DD-RSH-CAM gives Ru_i in wurtzite BeO a distance between Ru and its nearest neighbor Be in the -1 charge state of 1.85 Å, a distance between Ru and its nearest neighbor Be in the -2 charge state of 1.88 Å and a distance between Ru and its nearest neighbor Be in the -4 charge state of 1.91 Å.